When the reaction Rh(CH₂CHCH₂)(CO)₂* + O* → Rh(CH₂CHCH)(CO)₂* + OH* on Rh(211) precovered with 7.5 O per nm² (1.07 nm² cell) is calculated with optB88-vdW//rev-vdW-DF2 (remark: the same calculation in rev-vdW-DF2 missed its lab check on clean surfaces' barriers; the layer rearranges into a higher form than its reference, and a lower one may exist; it binds differently on the clean surface), the ΔETS relative to the clean surface (gas-phase reference for both) is 2.51 eV.